a-GaZnO (Ga:Zn = 5:1), O atom (bonded to 3 Ga; 3.87 Å from the defect) at interstitial H (charge +1; as a hydroxyl; nearest metals Ga at 2.3 Å, Ga at 2.4 Å, Ga at 2.6 Å, Zn at 2.6 Å and Ga at 3.1 Å)
functional: r2SCAN
remark: not checked against measurements; a learned potential made the glass; without the cell's charged background, about 0.2 eV higher per unit of positive charge; with the core hole its sign may differ
O 1s binding energy shift in the initial-state approximation, relative to the O mean in the pristine film: 0.16 eV
O 1s binding energy shift in the initial-state approximation, relative to the same atom without the defect: 0.19 eV

a-InGaO (In:Ga = 1:2), O atom (bonded to 1 In and 2 Ga; 2.94 Å from the defect) at interstitial H (charge -1; as H on metal; nearest metals In at 1.8 Å, In at 1.9 Å, Ga at 2.6 Å, Ga at 3.0 Å and Ga at 3.1 Å)
functional: r2SCAN
remark: not checked against measurements; a learned potential made the glass; usually not the lowest form at this charge; includes a lasting rearrangement of the glass; without the cell's charged background, about 0.2 eV higher per unit of positive charge; with the core hole its sign may differ
O 1s binding energy shift in the initial-state approximation, relative to the O mean in the pristine film: 0.00 eV
O 1s binding energy shift in the initial-state approximation, relative to the same atom without the defect: -0.01 eV

amorphous In-Ga-Zn oxide (In:Ga:Zn = 5:1:6), O atom (neighbours Zn at 1.96 Å (which has 4 O), Zn at 1.98 Å (4 O), Zn at 2.03 Å (4 O), In at 2.20 Å (5 O); 2.44 Å from the defect) at an O vacancy (charge 0; the missing O was bonded to 2 In and 2 Zn; nearest metals In at 1.6 Å, In at 1.9 Å, Zn at 2.3 Å, Zn at 2.7 Å and Zn at 2.9 Å)
functional: r2SCAN
remark: not checked against measurements; a learned potential made the glass; with the core hole its sign may differ
O 1s binding energy shift in the initial-state approximation, relative to the O mean in the pristine film: 0.73 eV
O 1s binding energy shift in the initial-state approximation, relative to the same atom without the defect: 0.30 eV

amorphous In-Ga-Zn oxide (In:Ga:Zn = 1:3:6), O atom (bonded to 1 Ga and 2 Zn; 3.12 Å from the defect) at an O vacancy with one H 4.2 Å away (charge -1; as H on metal; the missing O was bonded to 1 Ga and 3 Zn; the metals nearest to the vacant site are Zn at 1.4 Å, Zn at 1.4 Å, Zn at 1.6 Å, Zn at 3.4 Å and Zn at 3.4 Å)
functional: r2SCAN
remark: not checked against measurements; a learned potential made the glass; metals trap two of the electrons, and in HSE06 such forms are almost never as stable as charge +1; without the cell's charged background, about 0.2 eV higher per unit of positive charge; with the core hole its sign may differ
O 1s binding energy shift in the initial-state approximation, relative to the O mean in the pristine film: -0.14 eV
O 1s binding energy shift in the initial-state approximation, relative to the same atom without the defect: -0.05 eV

amorphous In-Ga-Zn oxide (In:Ga:Zn = 4:1:1), O atom (bonded to 1 In, 1 Ga and 1 Zn; 3.74 Å from the defect) at an O vacancy with one H 3.2 Å away (charge -1; as H on metal; the missing O was bonded to 2 In, 1 Ga and 1 Zn; the metals nearest to the vacant site are Ga at 1.5 Å, In at 1.9 Å, In at 2.1 Å, Ga at 3.7 Å and In at 3.8 Å)
functional: r2SCAN
remark: not checked against measurements; a learned potential made the glass; it may ionize in a larger cell; metals trap two of the electrons, and in HSE06 such forms are almost never as stable as charge +1; includes a lasting rearrangement of the glass; without the cell's charged background, about 0.2 eV higher per unit of positive charge; with the core hole its sign may differ
O 1s binding energy shift in the initial-state approximation, relative to the O mean in the pristine film: 0.09 eV
O 1s binding energy shift in the initial-state approximation, relative to the same atom without the defect: -0.20 eV

a-InZnO (In:Zn = 5:1), O atom (bonded to 2 In and 1 Zn; 3.57 Å from the defect) at interstitial H (charge +1; as a hydroxyl; nearest metals In at 2.6 Å, In at 2.7 Å, In at 2.8 Å, In at 2.9 Å and In at 3.1 Å)
functional: r2SCAN
remark: not checked against measurements; a learned potential made the glass; without the cell's charged background, about 0.2 eV higher per unit of positive charge; with the core hole its sign may differ
O 1s binding energy shift in the initial-state approximation, relative to the O mean in the pristine film: -0.44 eV
O 1s binding energy shift in the initial-state approximation, relative to the same atom without the defect: 0.11 eV

a-GaZnO (Ga:Zn = 1:2), O atom (bonded to 2 Ga and 1 Zn; 3.78 Å from the defect) at interstitial H (charge +1; as a hydroxyl; nearest metals Zn at 2.3 Å, Zn at 2.4 Å, Ga at 2.5 Å, Zn at 2.8 Å and Zn at 3.0 Å)
functional: r2SCAN
remark: not checked against measurements; a learned potential made the glass; without the cell's charged background, about 0.2 eV higher per unit of positive charge; with the core hole its sign may differ
O 1s binding energy shift in the initial-state approximation, relative to the O mean in the pristine film: -0.14 eV
O 1s binding energy shift in the initial-state approximation, relative to the same atom without the defect: -0.13 eV

a-InGaZnO4 (cooling rate 3 K/ps), O atom (bonded to 1 In, 1 Ga and 1 Zn; to 1 In, 1 Ga and 2 Zn without the defect; 1.95 Å from the defect) at interstitial H (charge +1; as a hydroxyl; nearest metals Ga at 2.4 Å, Zn at 2.5 Å, In at 2.9 Å, Zn at 3.0 Å and Ga at 3.3 Å)
functional: r2SCAN
remark: not checked against measurements; a learned potential made the glass; without the cell's charged background, about 0.2 eV higher per unit of positive charge; with the core hole its sign may differ
O 1s binding energy shift in the initial-state approximation, relative to the O mean in the pristine film: -0.38 eV
O 1s binding energy shift in the initial-state approximation, relative to the same atom without the defect: -0.11 eV

a-InZnO (In:Zn = 1:1), O atom (bonded to 4 In; 3.75 Å from the defect) at interstitial H (charge +1; as a hydroxyl; nearest metals In at 2.6 Å, Zn at 2.6 Å, In at 2.6 Å, In at 2.7 Å and In at 3.2 Å)
functional: r2SCAN
remark: not checked against measurements; a learned potential made the glass; without the cell's charged background, about 0.2 eV higher per unit of positive charge; with the core hole its sign may differ
O 1s binding energy shift in the initial-state approximation, relative to the O mean in the pristine film: -0.07 eV
O 1s binding energy shift in the initial-state approximation, relative to the same atom without the defect: -0.26 eV

a-GaZnO (Ga:Zn = 1:1), O atom (bonded to 2 Ga and 1 Zn; 3.04 Å from the defect) at an O vacancy holding two H (charge +2; as one H on metal and a hydroxyl; the missing O was bonded to 2 Ga and 1 Zn; nearest metals Ga at 1.7 Å, Ga at 1.9 Å, Zn at 2.3 Å, Zn at 2.7 Å and Ga at 3.4 Å)
functional: r2SCAN
remark: not checked against measurements; a learned potential made the glass; without the cell's charged background, about 0.2 eV higher per unit of positive charge; with the core hole its sign may differ
O 1s binding energy shift in the initial-state approximation, relative to the O mean in the pristine film: -0.03 eV
O 1s binding energy shift in the initial-state approximation, relative to the same atom without the defect: -0.01 eV

a-GaZnO (Ga:Zn = 1:5), O atom (bonded to 1 Ga and 3 Zn; 3.87 Å from the defect) at an O vacancy (charge 0; the missing O was bonded to 1 Ga and 3 Zn; nearest metals Ga at 1.5 Å, Zn at 1.6 Å, Zn at 2.7 Å, Zn at 2.8 Å and Zn at 3.1 Å)
functional: r2SCAN
remark: not checked against measurements; a learned potential made the glass; with the core hole its sign may differ
O 1s binding energy shift in the initial-state approximation, relative to the O mean in the pristine film: 0.92 eV
O 1s binding energy shift in the initial-state approximation, relative to the same atom without the defect: -0.05 eV

amorphous In-Ga-Zn oxide (In:Ga:Zn = 10:1:1), O atom (bonded to 1 In and 3 Zn; 3.29 Å from the defect) at an O vacancy holding one H (charge -1; as H on metal; the missing O was bonded to 3 In and 1 Zn; nearest metals In at 2.1 Å, In at 2.1 Å, Zn at 2.2 Å, In at 2.6 Å and Zn at 3.7 Å)
functional: r2SCAN
remark: not checked against measurements; a learned potential made the glass; it may ionize in a larger cell; metals trap two of the electrons, and in HSE06 such forms are almost never as stable as charge +1; without the cell's charged background, about 0.2 eV higher per unit of positive charge; with the core hole its sign may differ
O 1s binding energy shift in the initial-state approximation, relative to the O mean in the pristine film: -0.01 eV
O 1s binding energy shift in the initial-state approximation, relative to the same atom without the defect: 0.10 eV

amorphous In-Ga-Zn oxide (In:Ga:Zn = 3:1:1), O atom (bonded to 2 In and 1 Ga; to 1 In and 2 Ga without the defect; 2.44 Å from the defect) at interstitial H (charge +1; as a hydroxyl; nearest metals Zn at 2.3 Å, Zn at 2.5 Å, In at 2.6 Å, In at 2.8 Å and In at 2.8 Å)
functional: r2SCAN
remark: not checked against measurements; a learned potential made the glass; includes a lasting rearrangement of the glass; without the cell's charged background, about 0.2 eV higher per unit of positive charge; with the core hole its sign may differ
O 1s binding energy shift in the initial-state approximation, relative to the O mean in the pristine film: 0.17 eV
O 1s binding energy shift in the initial-state approximation, relative to the same atom without the defect: 0.71 eV

a-InGaO (In:Ga = 1:1), O atom (bonded to 2 In and 1 Ga; 2.52 Å from the defect) at an O vacancy holding one H (charge -1; as H on metal; the missing O was bonded to 1 In and 2 Ga; nearest metals Ga at 1.6 Å, Ga at 1.6 Å, In at 2.3 Å, In at 3.4 Å and Ga at 3.6 Å)
functional: r2SCAN
remark: not checked against measurements; a learned potential made the glass; metals trap two of the electrons, and in HSE06 such forms are almost never as stable as charge +1; without the cell's charged background, about 0.2 eV higher per unit of positive charge; with the core hole its sign may differ
O 1s binding energy shift in the initial-state approximation, relative to the O mean in the pristine film: -0.40 eV
O 1s binding energy shift in the initial-state approximation, relative to the same atom without the defect: -0.25 eV

a-InGaO (In:Ga = 3:1), O atom (bonded to 3 In; 3.94 Å from the defect) at interstitial H (charge +1; as a hydroxyl; nearest metals Ga at 2.5 Å, In at 2.6 Å, In at 2.9 Å, In at 3.0 Å and In at 3.1 Å)
functional: r2SCAN
remark: not checked against measurements; a learned potential made the glass; without the cell's charged background, about 0.2 eV higher per unit of positive charge; with the core hole its sign may differ
O 1s binding energy shift in the initial-state approximation, relative to the O mean in the pristine film: 0.10 eV
O 1s binding energy shift in the initial-state approximation, relative to the same atom without the defect: 0.05 eV

amorphous In-Zn oxide (In:Zn = 1:2), O atom (bonded to 2 In and 2 Zn; 3.14 Å from the defect) at an O vacancy holding one H (charge -1; as H on metal; the missing O was bonded to 1 In and 3 Zn; nearest metals Zn at 1.9 Å, Zn at 2.1 Å, In at 2.3 Å, Zn at 2.4 Å and Zn at 2.8 Å)
functional: r2SCAN
remark: not checked against measurements; a learned potential made the glass; it may ionize in a larger cell; metals trap two of the electrons, and in HSE06 such forms are almost never as stable as charge +1; without the cell's charged background, about 0.2 eV higher per unit of positive charge; with the core hole its sign may differ
O 1s binding energy shift in the initial-state approximation, relative to the O mean in the pristine film: 0.11 eV
O 1s binding energy shift in the initial-state approximation, relative to the same atom without the defect: 0.04 eV

amorphous In-Ga-Zn oxide (In:Ga:Zn = 2:1:1), O atom (bonded to 4 In; 2.70 Å from the defect) at an O vacancy holding two H (charge +2; as one H on metal and a hydroxyl; the missing O was bonded to 1 In, 2 Ga and 1 Zn; nearest metals Ga at 1.7 Å, Zn at 2.0 Å, In at 2.2 Å, Ga at 2.9 Å and In at 3.8 Å)
functional: r2SCAN
remark: not checked against measurements; a learned potential made the glass; without the cell's charged background, about 0.2 eV higher per unit of positive charge; with the core hole its sign may differ
O 1s binding energy shift in the initial-state approximation, relative to the O mean in the pristine film: -0.32 eV
O 1s binding energy shift in the initial-state approximation, relative to the same atom without the defect: -0.17 eV

amorphous In-Ga-Zn oxide (In:Ga:Zn = 1:3:2), O atom (bonded to 1 In, 1 Ga and 2 Zn; 2.88 Å from the defect) at an O vacancy (charge +2; the missing O was bonded to 2 Ga and 1 Zn; nearest metals Ga at 1.9 Å, Zn at 2.1 Å, Ga at 2.6 Å, Ga at 3.2 Å and Zn at 3.3 Å)
functional: r2SCAN
remark: not checked against measurements; a learned potential made the glass; without the cell's charged background, about 0.2 eV higher per unit of positive charge; with the core hole its sign may differ
O 1s binding energy shift in the initial-state approximation, relative to the O mean in the pristine film: 0.36 eV
O 1s binding energy shift in the initial-state approximation, relative to the same atom without the defect: 0.23 eV

non-crystalline In–Ga–Zn oxide with [In]:[Ga]:[Zn] = 2:3:1, O atom (bonded to 2 Ga and 1 Zn; to 2 Ga without the defect; 3.86 Å from the defect) at interstitial H (charge -1; as a hydroxyl; nearest metals Zn at 2.3 Å, Zn at 2.4 Å, Ga at 2.5 Å, Ga at 2.6 Å and Zn at 2.7 Å)
functional: r2SCAN
remark: not checked against measurements; a learned potential made the glass; metals trap two of the electrons, and in HSE06 such forms are almost never as stable as charge +1; without the cell's charged background, about 0.2 eV higher per unit of positive charge; with the core hole its sign may differ
O 1s binding energy shift in the initial-state approximation, relative to the O mean in the pristine film: 0.16 eV
O 1s binding energy shift in the initial-state approximation, relative to the same atom without the defect: 0.78 eV

amorphous Ga2O3, O atom (bonded to 4 Ga; 3.44 Å from the defect) at an O vacancy holding two H (charge 0; as two H on metals; the missing O was bonded to 3 Ga; nearest metals Ga at 1.9 Å, Ga at 2.2 Å, Ga at 2.6 Å, Ga at 2.7 Å and Ga at 2.9 Å)
functional: r2SCAN
remark: not checked against measurements; a learned potential made the glass; with the core hole its sign may differ
O 1s binding energy shift in the initial-state approximation, relative to the O mean in the pristine film: -0.12 eV
O 1s binding energy shift in the initial-state approximation, relative to the same atom without the defect: -0.01 eV

non-crystalline In–Ga–Zn oxide with [In]:[Ga]:[Zn] = 2:1:3, O atom (bonded to 2 In and 2 Zn; 3.47 Å from the defect) at interstitial H (charge +1; as a hydroxyl; nearest metals Zn at 2.4 Å, Zn at 2.5 Å, Zn at 2.6 Å, Ga at 2.9 Å and Zn at 3.2 Å)
functional: r2SCAN
remark: not checked against measurements; a learned potential made the glass; includes a lasting rearrangement of the glass; without the cell's charged background, about 0.2 eV higher per unit of positive charge; with the core hole its sign may differ
O 1s binding energy shift in the initial-state approximation, relative to the O mean in the pristine film: 0.06 eV
O 1s binding energy shift in the initial-state approximation, relative to the same atom without the defect: -0.04 eV

amorphous In-Zn oxide (In:Zn = 1:5), O atom (neighbours Zn at 1.88 Å (which has 4 O), Zn at 2.00 Å (4 O), In at 2.03 Å (5 O); 2.5 Å from the defect) at interstitial H (charge -1; as H on metal; nearest metals Zn at 1.7 Å, Zn at 1.7 Å, Zn at 2.1 Å, Zn at 2.6 Å and In at 3.1 Å)
functional: r2SCAN
remark: not checked against measurements; a learned potential made the glass; usually not the lowest form at this charge; without the cell's charged background, about 0.2 eV higher per unit of positive charge; with the core hole its sign may differ
O 1s binding energy shift in the initial-state approximation, relative to the O mean in the pristine film: -0.93 eV
O 1s binding energy shift in the initial-state approximation, relative to the same atom without the defect: -0.93 eV

amorphous Ga-Zn oxide (Ga:Zn = 2:1), O atom (bonded to 3 Ga; 3.04 Å from the defect) at an O vacancy (charge +2; the missing O was bonded to 3 Ga; nearest metals Ga at 2.5 Å, Ga at 3.3 Å, Zn at 3.3 Å, Zn at 3.4 Å and Ga at 3.5 Å)
functional: r2SCAN
remark: not checked against measurements; a learned potential made the glass; includes a lasting rearrangement of the glass; without the cell's charged background, about 0.2 eV higher per unit of positive charge; with the core hole its sign may differ
O 1s binding energy shift in the initial-state approximation, relative to the O mean in the pristine film: 0.36 eV
O 1s binding energy shift in the initial-state approximation, relative to the same atom without the defect: 0.35 eV

amorphous In-Ga oxide (In:Ga = 2:1), O atom (bonded to 2 In and 2 Ga; 2.52 Å from the defect) at an O vacancy holding one H (charge -1; as H on metal; the missing O was bonded to 2 In and 1 Ga; nearest metals Ga at 1.5 Å, In at 2.0 Å, In at 2.6 Å, In at 3.2 Å and Ga at 3.2 Å)
functional: r2SCAN
remark: not checked against measurements; a learned potential made the glass; it may ionize in a larger cell; metals trap two of the electrons, and in HSE06 such forms are almost never as stable as charge +1; without the cell's charged background, about 0.2 eV higher per unit of positive charge; with the core hole its sign may differ
O 1s binding energy shift in the initial-state approximation, relative to the O mean in the pristine film: 0.63 eV
O 1s binding energy shift in the initial-state approximation, relative to the same atom without the defect: 0.17 eV

amorphous In-Zn oxide (In:Zn = 2:1), O atom (bonded to 3 In; 3.62 Å from the defect) at an O vacancy (charge +2; the missing O was bonded to 3 In; nearest metals In at 1.9 Å, In at 2.2 Å, In at 2.5 Å, In at 3.0 Å and In at 3.2 Å)
functional: r2SCAN
remark: not checked against measurements; a learned potential made the glass; without the cell's charged background, about 0.2 eV higher per unit of positive charge; with the core hole its sign may differ
O 1s binding energy shift in the initial-state approximation, relative to the O mean in the pristine film: -0.02 eV
O 1s binding energy shift in the initial-state approximation, relative to the same atom without the defect: -0.25 eV

non-crystalline In–Ga–Zn oxide with [In]:[Ga]:[Zn] = 1:1:4, O atom (bonded to 2 In and 2 Zn; 3.01 Å from the defect) at an O vacancy (charge 0; the missing O was bonded to 1 In, 1 Ga and 2 Zn; nearest metals Ga at 1.6 Å, Zn at 1.7 Å, In at 2.1 Å, Zn at 2.6 Å and Ga at 3.3 Å)
functional: r2SCAN
remark: not checked against measurements; a learned potential made the glass; with the core hole its sign may differ
O 1s binding energy shift in the initial-state approximation, relative to the O mean in the pristine film: 0.55 eV
O 1s binding energy shift in the initial-state approximation, relative to the same atom without the defect: 0.03 eV

amorphous In-Ga-Zn oxide (In:Ga:Zn = 5:1:3), O atom (bonded to 2 In and 2 Zn; 3.16 Å from the defect) at interstitial H (charge -1; as a hydroxyl; nearest metals In at 2.3 Å, Zn at 2.5 Å, In at 2.5 Å, In at 2.7 Å and Zn at 3.0 Å)
functional: r2SCAN
remark: not checked against measurements; a learned potential made the glass; metals trap two of the electrons, and in HSE06 such forms are almost never as stable as charge +1; includes a lasting rearrangement of the glass; without the cell's charged background, about 0.2 eV higher per unit of positive charge; with the core hole its sign may differ
O 1s binding energy shift in the initial-state approximation, relative to the O mean in the pristine film: 0.22 eV
O 1s binding energy shift in the initial-state approximation, relative to the same atom without the defect: 0.14 eV

amorphous In-Ga-Zn oxide (In:Ga:Zn = 3:2:1), O atom (bonded to 3 In and 1 Ga; 3.38 Å from the defect) at interstitial H (charge -1; as H on metal; nearest metals Ga at 1.6 Å, Ga at 2.9 Å, In at 3.0 Å, Zn at 3.5 Å and Ga at 3.5 Å)
functional: r2SCAN
remark: not checked against measurements; a learned potential made the glass; usually not the lowest form at this charge; without the cell's charged background, about 0.2 eV higher per unit of positive charge; with the core hole its sign may differ
O 1s binding energy shift in the initial-state approximation, relative to the O mean in the pristine film: -0.01 eV
O 1s binding energy shift in the initial-state approximation, relative to the same atom without the defect: -0.03 eV

non-crystalline In–Ga–Zn oxide with [In]:[Ga]:[Zn] = 1:4:1, O atom (bonded to 3 Ga; 2.68 Å from the defect) (the higher in shift of 2 such) at an O vacancy holding one H (charge +1; as H on metal; the missing O was bonded to 1 In and 2 Ga; nearest metals Ga at 1.8 Å, Ga at 1.9 Å, In at 2.4 Å, Ga at 3.2 Å and Ga at 3.5 Å)
functional: r2SCAN
remark: not checked against measurements; a learned potential made the glass; without the cell's charged background, about 0.2 eV higher per unit of positive charge; with the core hole its sign may differ
O 1s binding energy shift in the initial-state approximation, relative to the O mean in the pristine film: 0.89 eV
O 1s binding energy shift in the initial-state approximation, relative to the same atom without the defect: 0.16 eV